a rearranged form of bare monoclinic HfO2(001), after adsorbing 2.8 HBr per nm², 1.05 nm² cell; r2SCAN+rVV10; pre-modification mean Bader charge of surface Hf that becomes bonded to 1 added Br: 2.65 e; average Bader charge on surface Hf atoms with 1 added Br, after surface modification: 2.66 e; starting mean length of the surviving Hf–O back bonds at surface Hf to which 1 added Br will be bonded: 2.077 Å; mean Hf–O back-bond length after modification, intact back bonds of surface Hf bonded to 1 added Br: 2.119 Å
initially bare amorphous InGaZnO4 surface after substitution of 2 F for each of 3.4 O atoms per nm², 1.16 nm² slab cell; r2SCAN+rVV10 (remark: a rebuilt layer, which a real surface needn't reach; one patch of a glass that a learned potential made); pre-modification mean Bader charge of surface Zn that becomes bonded to 1 added F: 1.28 e; average Bader charge on surface Zn atoms with 1 added F, after surface modification: 1.38 e; starting mean length of the surviving Zn–O back bonds at surface Zn to which 1 added F will be bonded: 1.958 Å; mean Zn–O back-bond length after modification, intact back bonds of surface Zn bonded to 1 added F: 1.974 Å